Calculated properties

## Ag2CuSnSe4 [I-4], (100) surface plane, 8.8 Å thick layer
HSEsol results
remark: doubtful: it includes the strain energy of another functional's geometry
surface energy γ: 0.51 J/m2

## HfCoAl [P-62m], (10-10) surface plane, 5.9 Å thick layer
PET-OMat-S (machine-learned potential) results
surface energy γ: 2.03 J/m2

## HfTiN [P3m1], (11-20) surface, 12.4 Å film
HSEsol results
remark: doubtful: it includes the strain energy of another functional's geometry
surface energy γ: 2.48 J/m2

## cesium tetrafluoroarsenite [C2], (100) surface plane, 11.4 Å thick layer
HSEsol+SOC results
remark: doubtful: it includes the strain energy of another functional's geometry
surface energy γ: 0.07 J/m2

## Fe3PtNi2 [Pmma], (100) surface plane, 7.3 Å thick layer
MACE-MPA-0 (machine-learned potential) results
surface energy γ: 2.25 J/m2

## HfMo2N3 [P6_322], (10-10) surface plane, 13.0 Å thick layer
rMS-RPBEl results
remark: doubtful: it includes the strain energy of another functional's geometry
surface energy γ: 2.27 J/m2

## Rb2RuCl5Br [I4mm], (100) surface plane, 14.1 Å thick layer
SevenNet-0 (machine-learned potential) results
surface energy γ: 0.07 J/m2

## Ti2PtCuAl2 [P-6m2], (11-20) surface plane, 6.5 Å thick layer
EAM (force field) results
surface energy γ: 1.30 J/m2